{"compound": "cubic FeBa2SbO6", "space_group": "Fm-3m", "system": "temperature: 300", "method": "HSE", "relative contribution of four-phonon processes to the scattering of heat-carrying modes at 300 K, from the Boltzmann transport equation with HSE06 [%]": 7.7, "phonon mean free path at 50% cumulative lattice thermal conductivity at 300 K (BTE, HSE06) [nm]": 29.9}
{"compound": "monoclinic nickel sesquioxide", "space_group": "C2/m", "system": "temperature: 300", "method": "HSE", "relative contribution of four-phonon processes to the scattering of heat-carrying modes at 300 K, from the Boltzmann transport equation with HSE06 [%]": 3.3, "phonon mean free path at 50% cumulative lattice thermal conductivity at 300 K (BTE, HSE06) [nm]": 50.2}
{"compound": "SrMnO3", "space_group": "Pm-3m", "system": "temperature: 300", "method": "HSE", "relative contribution of four-phonon processes to the scattering of heat-carrying modes at 300 K, from the Boltzmann transport equation with HSE06 [%]": 10.2, "phonon mean free path at 50% cumulative lattice thermal conductivity at 300 K (BTE, HSE06) [nm]": 5.6}
{"compound": "orthorhombic V3AlO6F2", "space_group": "Pmma", "system": "temperature: 300", "method": "HSE", "relative contribution of four-phonon processes to the scattering of heat-carrying modes at 300 K, from the Boltzmann transport equation with HSE06 [%]": 5.6, "phonon mean free path at 50% cumulative lattice thermal conductivity at 300 K (BTE, HSE06) [nm]": 25.3}
{"compound": "monoclinic MnCo2CaO6", "space_group": "Cm", "system": "temperature: 300", "method": "HSE", "relative contribution of four-phonon processes to the scattering of heat-carrying modes at 300 K, from the Boltzmann transport equation with HSE06 [%]": 5.0, "phonon mean free path at 50% cumulative lattice thermal conductivity at 300 K (BTE, HSE06) [nm]": 52.1}
{"compound": "rhombohedral YVB2O6", "space_group": "R-3", "system": "temperature: 300", "method": "HSE", "relative contribution of four-phonon processes to the scattering of heat-carrying modes at 300 K, from the Boltzmann transport equation with HSE06 [%]": 3.8, "phonon mean free path at 50% cumulative lattice thermal conductivity at 300 K (BTE, HSE06) [nm]": 42.5}
{"compound": "rhombohedral Mo6ScGd7O30", "space_group": "R-3", "system": "temperature: 300", "method": "HSE", "relative contribution of four-phonon processes to the scattering of heat-carrying modes at 300 K, from the Boltzmann transport equation with HSE06 [%]": 11.8, "phonon mean free path at 50% cumulative lattice thermal conductivity at 300 K (BTE, HSE06) [nm]": 8.3}
{"compound": "orthorhombic Pt2MgCuO6", "space_group": "Cmmm", "system": "temperature: 300", "method": "HSE", "relative contribution of four-phonon processes to the scattering of heat-carrying modes at 300 K, from the Boltzmann transport equation with HSE06 [%]": 11.3, "phonon mean free path at 50% cumulative lattice thermal conductivity at 300 K (BTE, HSE06) [nm]": 92.7}
{"compound": "TaV2O6", "space_group": "P41", "system": "temperature: 300", "method": "HSE", "relative contribution of four-phonon processes to the scattering of heat-carrying modes at 300 K, from the Boltzmann transport equation with HSE06 [%]": 6.4, "phonon mean free path at 50% cumulative lattice thermal conductivity at 300 K (BTE, HSE06) [nm]": 25.9}
{"compound": "CuPdO2", "space_group": "Pmmm", "system": "temperature: 300", "method": "HSE", "relative contribution of four-phonon processes to the scattering of heat-carrying modes at 300 K, from the Boltzmann transport equation with HSE06 [%]": 7.2, "phonon mean free path at 50% cumulative lattice thermal conductivity at 300 K (BTE, HSE06) [nm]": 120.5, "Δκ_L/κ_L from natural to isotopically pure composition (HSE06, 300 K) [%]": 8.2}
{"compound": "rhombohedral W3Gd2Ba6O18", "space_group": "R-3", "system": "temperature: 300", "method": "HSE", "relative contribution of four-phonon processes to the scattering of heat-carrying modes at 300 K, from the Boltzmann transport equation with HSE06 [%]": 21.4, "phonon mean free path at 50% cumulative lattice thermal conductivity at 300 K (BTE, HSE06) [nm]": 1.7}
{"compound": "CrRh3O6", "space_group": "R3", "system": "temperature: 300", "method": "HSE", "relative contribution of four-phonon processes to the scattering of heat-carrying modes at 300 K, from the Boltzmann transport equation with HSE06 [%]": 1.0, "phonon mean free path at 50% cumulative lattice thermal conductivity at 300 K (BTE, HSE06) [nm]": 239.8}
{"compound": "rhombohedral WBO3", "space_group": "R-3c", "system": "temperature: 300", "method": "HSE", "relative contribution of four-phonon processes to the scattering of heat-carrying modes at 300 K, from the Boltzmann transport equation with HSE06 [%]": 3.0, "phonon mean free path at 50% cumulative lattice thermal conductivity at 300 K (BTE, HSE06) [nm]": 74.7}
{"compound": "monoclinic Al6Ni5O14", "space_group": "C2/m", "system": "temperature: 300", "method": "HSE", "relative contribution of four-phonon processes to the scattering of heat-carrying modes at 300 K, from the Boltzmann transport equation with HSE06 [%]": 4.0, "phonon mean free path at 50% cumulative lattice thermal conductivity at 300 K (BTE, HSE06) [nm]": 58.7}
{"compound": "RaNiO3", "space_group": "P63/mmc", "system": "temperature: 300", "method": "HSE", "relative contribution of four-phonon processes to the scattering of heat-carrying modes at 300 K, from the Boltzmann transport equation with HSE06 [%]": 16.4, "phonon mean free path at 50% cumulative lattice thermal conductivity at 300 K (BTE, HSE06) [nm]": 30.7}